Calculated properties

HISS + one-dimensional multiphonon theory with HSE06 coupling predicts that interstitial H next to interstitial H in monoclinic HfO2 (P21/c) (net spin 1 μB at charge -1 and 0 μB at charge -2, in a metastable form at charge -2) (remark: one charge is never the lowest (negative U); the pair isn't bound at some charges; one vibration describes it poorly; such values missed their lab check badly, and real capture can be far faster) has a direct multiphonon electron capture cross-section at room temperature, charge state -1 of 3.9e-16 cm².